DFT results

| compound | space group | system | theory | remark | result |
|---|---|---|---|---|---|
| θ-Al2O3 | - | aluminum-vacancy-assisted migration of aluminum-site scandium, path: the lowest for long-range travel along one line, charge -3 | HSE06 | a rival form or path lies close; not checked against measurements | pressure derivative of the migration barrier, dE_m/dP 0.9 Å³; ∂Em/∂ε_biax in the (001) plane, tensile strain positive -26 meV/%; change in migration barrier per unit tensile strain, uniaxial stress along [100] 73 meV/% |
| zinc-blende GaP | F-43m | silver hopping between interstitial positions, path: the lowest for long-range travel, charge +1 | PBEsol | a rival form or path lies close; not checked against measurements | pressure derivative of the migration barrier, dE_m/dP 3.2 Å³; ∂Em/∂ε_biax in the (001) plane, tensile strain positive -19 meV/%; lowest (signed) strain coefficient of the migration energy among orientations, under uniaxial tension along [110] -25 meV/%; max. dE_m/dε over orientations (uniaxial stress ∥ [110], tensile ε > 0) 6 meV/% |
| ZrSiO4 | I41/amd | platinum hopping between interstitial positions, path: the lowest for long-range travel along one line, charge 0 | r2SCAN | a rival form or path lies close; not checked against measurements | pressure derivative of the migration barrier, dE_m/dP 2.2 Å³; ∂Em/∂ε_biax in the (001) plane, tensile strain positive -71 meV/%; lowest (signed) strain coefficient of the migration energy among orientations, under uniaxial tension along [100] -41 meV/%; max. dE_m/dε over orientations (uniaxial stress ∥ [100], tensile ε > 0) -27 meV/% |
| zinc-blende GaAs | F-43m | chromium hopping between interstitial positions, path: the lowest for long-range travel, charge +1 | PBEsol | the same calculation in r2SCAN missed its lab check | pressure derivative of the migration barrier, dE_m/dP 5.9 Å³; ∂Em/∂ε_biax in the (001) plane, tensile strain positive -28 meV/%; lowest (signed) strain coefficient of the migration energy among orientations, under uniaxial tension along [110] -21 meV/%; max. dE_m/dε over orientations (uniaxial stress ∥ [110], tensile ε > 0) -7 meV/% |
| wurtzite BeO | - | hafnium hopping between interstitial positions, path: the lowest for long-range travel within one plane, charge +2 | r2SCAN | a rival form or path lies close; not checked against measurements | pressure derivative of the migration barrier, dE_m/dP 4.3 Å³; ∂Em/∂ε_biax in the (001) plane, tensile strain positive -203 meV/%; lowest (signed) strain coefficient of the migration energy among orientations, under uniaxial tension along [100] -182 meV/%; max. dE_m/dε over orientations (uniaxial stress ∥ [100], tensile ε > 0) 61 meV/% |
| zinc-blende AlAs | F-43m | aluminum-vacancy-assisted migration of aluminum-site gallium, path: the lowest for long-range travel, charge -3 | HSE06 | a rival form or path lies close; not checked against measurements | pressure derivative of the migration barrier, dE_m/dP -0.3 Å³; strain derivative of the migration barrier for biaxial strain in the (001) plane (tensile positive), minimum over orientations -43 meV/%; biaxial strain sensitivity of the activation energy for migration, (001) plane, tension positive, signed maximum over orientations 90 meV/%; lowest (signed) strain coefficient of the migration energy among orientations, under uniaxial tension along [110] -24 meV/%; max. dE_m/dε over orientations (uniaxial stress ∥ [110], tensile ε > 0) 54 meV/% |